Calculated properties

[HSEsol] VTi2Hf2Se10 [C2/m, no. 12]: magnetic moment = 0.1 μB/atom
[r2SCAN+rVV10] gurimite (V2Ba3O8), substitutional yttrium impurity at the vanadium site (Y(V)), 1 out of 4 (remark: doubtful: it includes the strain energy of another functional's geometry): energy of substitution = 4.3 eV
[GGA-PBEsol] (100)-oriented ZnNaAsO4 surface [I-4, no. 82], 5.1 Å thick film: E_surf = 0.3 J/m²
[HSE06] CoRhRu [I4mm, no. 107]: theoretical Eg = 0.0 eV
[AM05] MgPt5Ga [P4/mmm], As substituting for Ga, 1 in 4 (remark: doubtful: it includes the strain energy of another functional's geometry): energy of substitution = -0.2 eV
[r²SCAN] SnGeSiC7 [Cm, no. 8]: mean bond length at the Si site for 4-fold coordination = 1.887 Å, mean bond length at the C site for 4-fold coordination = 1.799 Å
[GGA-PBEsol] TiRbKBrCl5 [Imm2, no. 44]: V/N = 27 Å^3/atom
[vdW-DF-C09] Mo6Nb5Ta [C2/m, no. 12]: N(E) within ~0.4 eV of EF = 0.706 states/eV per atom
[r²SCAN] TiNb2Ga2, (100) film, about 14 Å thick (on the ordered crystal's own axes) (remark: doubtful: the cells may be in different spin or electronic states, so their differences needn't come from the stated change): workfunction = 3.9 eV
[SCAN] PtSn2NbSe8 [P2/m, no. 10] (remark: doubtful: it includes the strain energy of another functional's geometry): formation enthalpy = -0.5 eV atom⁻¹
[AM05] PtCu6Zn [P-6m2], Au substituting for Cu (site 1 of 2), 1 in 18: N(E) within ~0.4 eV of EF = 0.346 states/eV per atom
[r2SCAN+D3(BJ)] chalcopyrite GaCuS2, substitutional lithium impurity at the copper site (Li(Cu)), 1 out of 10: theoretical widest band gap in the vicinity of the Fermi level = 1.453 eV, theoretical energy of the lowest unoccupied state relative to the highest occupied state = 1.453 eV; vs measured: undoped GaCuS2 (I-42d): band gap 2.33 eV
[r²SCAN] Nb4V2Mo3 [P-3m1], (11-20) surface, 6.7 Å film: E_surf = 2.7 J/m²
[GGA-PBEsol] (100)-oriented TlCs2Cl5 surface [I4mm, no. 107], 11.6 Å thick film: E_surf = 0.1 J/m²
[r²SCAN] (11-20)-oriented AlGa3P2Sb2 surface [R3m, no. 160], 10.2 Å thick film: mean distance to the closest neighbouring atom = 2.423 Å, slab thickness d between the centres of the outermost atoms = 9.198 Å, shortest nearest-neighbor distance = 2.316 Å
[HSE06] (100)-oriented wurtzite-derived Mg2SbN3 surface, 10.3 Å thick film: ionization potential = 5.6 eV
[HSE06] AlCd2AgSe4 [I-42m, no. 121], neutral aluminum vacancy (V(Al)), 32-atom cell, chemical potentials of the pure elements (remark: doubtful: it includes the strain energy of another functional's geometry): energy of formation = 6.3 eV
[optB88-vdW] Mg5Y6Bi [Immm], neutral Mg vacancy (site 2 of 3), 24-atom cell: N(E) within ~0.4 eV of EF = 0.974 states/eV per atom
[r²SCAN] (110)-oriented AlMnCrTi surface [F-43m, no. 216], 8.4 Å thick film (remark: doubtful): workfunction = 4.4 eV
[r²SCAN] ZrTiPdIn [P4mm], (110) surface, 12.8 Å film: workfunction = 4.1 eV
[r²SCAN] IrAl2 [Cmcm], (001) surface, 23.1 Å film: theoretical Eg = 0.0 eV
[r²SCAN] Ti5TaO12 [C2/m, no. 12], neutral titanium vacancy (V(Ti)) (site 3 of 3), 36-atom cell, chemical potentials of the pure elements: energy of formation = 10.2 eV
[LMBJ] PbBAsO5 [P3_1, no. 144], neutral oxygen vacancy (V(O)) (site 2 of 5), 24-site supercell: theoretical widest band gap in the vicinity of the Fermi level = 4.410 eV, theoretical energy of the lowest unoccupied state relative to the highest occupied state = 4.410 eV
[GGA-PBEsol] (110)-oriented CuSc2Y surface [Cmcm, no. 63], 8.5 Å thick film: E_surf = 1.4 J/m²